Calculated properties

A random distribution of molybdenum vacancies in trimolybdenum silicide (Mo₃Si) (Pm3̄n) (12.0 per 100 lattice sites, or 16% of the Mo sites, atoms at rest, averaged over directions) was studied in PBEsol + Kubo-Greenwood (remark: not checked against measurements), where its residual (zero-temperature) resistivity equals 132 micro-ohm cm and its ρ_res/c (c = defect concentration) equals 11 μΩ cm per % of sites. Random substitution of hafnium by aluminum in hafnium(III) nitride (HfN) (Fm3̄m) (5.8 per 100 lattice sites, or 12% of the Hf sites, atoms at rest, averaged over directions) was studied in r2SCAN + Kubo-Greenwood on PBEsol geometries (remark: not checked against measurements), where its residual (zero-temperature) resistivity equals 26.8 micro-ohm cm and its ρ_res/c (c = defect concentration) equals 4.6 μΩ cm per % of sites. Within PBEsol + Kubo-Greenwood, antisite disorder in RuAl (Pm-3m) (long-range order parameter 0.75, where 1 is ordered and 0 random, atoms at rest, averaged over directions) (remark: not checked against measurements; run without spin, though such a defect may be magnetic) is found to have a residual (zero-temperature) resistivity of 158 micro-ohm cm. Within PBEsol + Kubo-Greenwood, random substitution of tantalum by aluminum in tantalum(III) nitride (TaN) (P6̄m2) (11.8 per 100 lattice sites, or 24% of the Ta sites, atoms at rest, averaged over directions) (remark: not checked against measurements; unreliable and perhaps mostly an artifact, as the method gives even the perfect crystal a sizable resistivity; the host has few or slow carriers, so it may be off severalfold) is found to have a residual (zero-temperature) resistivity of 397 micro-ohm cm and a ρ_res/c (c = defect concentration) of 34 μΩ cm per % of sites. Within LDA + Kubo-Greenwood on PBEsol geometries, randomly distributed C interstitials in rhodium aluminide (RhAl) (Pm3̄m) (11.8 per 100 lattice sites, atoms at rest, averaged over directions) (remark: not checked against measurements; a cell changed shape, which a film might not allow; not fully relaxed) is found to have a residual (zero-temperature) resistivity of 136 micro-ohm cm and a ρ_res/c (c = defect concentration) of 12 μΩ cm per % of sites. Within PBEsol + Kubo-Greenwood, random substitution of aluminum by titanium in Al₂Ti (Cmmm) (6.2 per 100 lattice sites, or 9% of the Al sites, atoms at rest, averaged over directions) (remark: not checked against measurements; run without spin, though such a defect may be magnetic) is found to have a residual (zero-temperature) resistivity of 132 micro-ohm cm and a ρ_res/c (c = defect concentration) of 21 μΩ cm per % of sites. A random distribution of nitrogen vacancies in ditungsten nitride (W₂N) (I4₁/amd) (12.0 per 100 lattice sites, or 36% of the N sites, atoms at rest, averaged over directions) was studied in LDA + Kubo-Greenwood on PBEsol geometries (remark: not checked against measurements), where its residual (zero-temperature) resistivity equals 89.5 micro-ohm cm and its ρ_res/c (c = defect concentration) equals 7.5 μΩ cm per % of sites. Random substitution of aluminum by phosphorus in aluminium (Al) (Fm3̄m) (12.0 per 100 lattice sites, atoms at rest, averaged over directions) was studied in LDA + Kubo-Greenwood on PBEsol geometries (remark: not checked against measurements), where its residual (zero-temperature) resistivity equals 25.8 micro-ohm cm and its ρ_res/c (c = defect concentration) equals 2.1 μΩ cm per % of sites.